| crystal | case | method | remark | summed infrared intensity of their stretches (after the step, field normal to the surface) [km/mol] |
|---|---|---|---|---|
| otherwise H-terminated Si(001)-2×1 | those unreacted Si-H bonds that were held in place (14 per cell) around the step Cl* + H* → HCl(g) (with both atoms from the first of two neighbouring top atoms that aren't dimerised (SiH-Cl and SiH-H); each site atom also has an outer H), slab model with a cell area of 2.4 nm² | finite-field PBEsol | not checked against measurements; the product may have lower forms; each bond is taken as a local mode | 178 |